Calculated properties

Within r2SCAN, GeH<sub>6</sub>K<sub>2</sub> (P-3m1) is found to have a mean atomic volume of 13 A^3/atom. Within PBEsol, MgCdTe2 (P-4m2) (+2.4% biaxial strain in the (001) plane, other dimensions held) is found to have a total energy per atom referenced to zero strain of 9.442 meV per atom and an average in-plane normal stress (+ tensile, − compressive) of 1.812 GPa. AlCo<sub>3</sub>Hf<sub>2</sub> (Cmmm) was studied in PET-OMat-S (machine-learned potential), where its minimum optical phonon frequency ω<sub>min</sub> at the Γ point (imaginary modes negative) equals 87.06 cm^-1. MoScV<sub>4</sub> (F-43m) was studied in LDA, where its mean atomic volume equals 14 A^3/atom.